First-principles data

Calculations on La5Sn2Bi2 (space group Cmce, #64) with r²SCAN yield a CIELAB a* − b* of -1.5.